| formula | case | functional | remark | shortest adsorbate–surface O–Hf distance [Å] | shortest adsorbate–surface C–O distance [Å] | largest C-O bond length change upon adsorption [Å] | largest C-H bond length change upon adsorption [Å] |
|---|---|---|---|---|---|---|---|
| HCHO/hydroxylated m-HfO2(-111), OH density 2.3 nm⁻² terminal and 2.3 nm⁻² bridging | coverage 0.76 × 10¹⁴ cm⁻², molecular state | r2SCAN+rVV10 | a bond of the surface opens | 2.03 | 1.45 | 0.164 | -0.011 |